- hafnon (hafnium(IV) silicate), Si-site P adjacent to O-site F, charge-state-specific ground-state geometry: HSE (remark: not checked against measurements) relaxation volume (charge 0) 2.3 Å³, slope of the formation energy with tensile biaxial strain in the (001) plane (charge 0) 9 meV/%, slope of the formation energy with tensile strain under uniaxial stress along [100] (charge 0, minimum over orientations) -11 meV/%, slope of the formation energy with tensile strain under uniaxial stress along [100] (charge 0, maximum over orientations) 19 meV/%
- Cl on O's site in amorphous Ga-Zn oxide (Ga:Zn = 5:1), at an O site originally bonded to Ga at 1.87 Å, Ga at 1.93 Å, Ga at 1.95 Å: r²SCAN (remark: a learned potential made the glass; not checked against measurements; one site in one model; includes a lasting rearrangement of the glass) Fermi level, counted upwards from the conduction band minimum, at which the ion takes two electrons and parts into a neutral O vacancy and a distant ion (charge +1) -0.12 eV